* Ga₁₅CoSi₁₆O₄₈ (No. 157): DFT (r2SCAN) (remark: the magnetic order is undecided) largest site-resolved magnetic moment 2.16 μB, volume magnetization μ_0M 0.03 T, energy change from FM to the most stable non-FM ordering 0.0 meV per magnetic atom